Calculated properties

## α-cristobalite SiO2(101) with 4.9 single silanols per nm², C atom (in C10H24N3O3W; bonded to N and 3 C; one of 2 alike) of the adsorbed product of the step O-W(NtBu)2(NMe2)* + O3 → O-W(NtBu)2(NMeCH2-OOOH)* (earlier: W(NtBu)2(NMe2)2 binds at O-H and loses NMe2 as HNMe2), coverage 0.61 per nm²
r²SCAN ΔSCF on r²SCAN+rVV10 geometries results
remark: its lab check passed, but had no case like this; the product may have lower forms
E_B(C 1s) (adsorbate-free surface E_vac = 0, calibrated to one experimental line): 291.35 eV

## amorphous Si3N4 with areal densities of 4.3 × 10¹⁴ NH2/cm² and 4.3 × 10¹⁴ NH/cm², C atom (in C11H20O2; bonded to 4 C; C-C 1.53 to 1.57 Å) of reacted 2,2,6,6-tetramethyl-3,5-heptanedione (enol) (inserted into a surface Si-N bond), 0.43 nm⁻² coverage
PBEsol ΔSCF on r²SCAN+rVV10 geometries results
remark: its lab check passed, but had no case like this; one small patch, and a learned potential made the glass; the surface is metastable, as it has a lower form; other products may be lower
E_B(C 1s) (adsorbate-free surface E_vac = 0, calibrated to one experimental line): 289.15 eV

## a-HfO2 with OH coverage of 6.7 nm⁻², C atom (in C4H12HfN2; bonded to 3 H and N; one of 4 alike) of the adsorbed product of the step O-H* + O-Hf(NMe2)3* → (O)2Hf(NMe2)2* + HNMe2 (earlier: Hf(NMe2)4 binds at O-H and loses NMe2 as HNMe2), 0.84 nm⁻² coverage
PBEsol ΔSCF on r²SCAN+rVV10 geometries results
remark: its lab check passed, but had no case like this; one small patch, and a learned potential made the glass; the product may have lower forms
E_B(C 1s) (adsorbate-free surface E_vac = 0, calibrated to one experimental line): 289.56 eV

## Si(100)-(2×1) with two Br atoms per dimer, one at each end, C atom (in C2H6Al; bonded to 3 H and Al; one of 2 alike) of reacted AlMe3 (split into C2H6AlBr (with Br from the slab, with no bond to the surface) and CH3 (on Si)), 0.85 nm⁻² coverage
HSE06 ΔSCF on r²SCAN+rVV10 geometries results
remark: its lab check passed, but had no case like this; other products may be lower
E_B(C 1s) (adsorbate-free surface E_vac = 0, calibrated to one experimental line): 288.71 eV